Calculated properties

## delta-HfN, (001)-oriented surface, film 18.0 angstroms in thickness
r2SCAN results
remark: doubtful: it includes the strain energy of another functional's geometry
surface energy: 1.65 J/m²